{"compound": "TaCo", "space_group": "Cmcm, No. 63", "method": "r2SCAN meta-GGA", "mean atomic volume [Å³/atom]": 14.2}